Within DFT-r2SCAN, Mo5GeB2 [I4/mcm, tetragonal] is found to have a worst-axis resistivity scaling figure of merit ρ0 × λ of 10.5 ×10⁻¹⁶ Ω m². Within r²SCAN+rVV10, Ba4Pt2Br [R-3m] is found to have a N_5d(EF) of Ba in states/(eV·Ba atom) of 0.55, a N_5d(EF) of Pt in states/(eV·Pt atom) of 0.032 and a N_4p(EF) of Br in states/(eV·Br atom) of 0.039.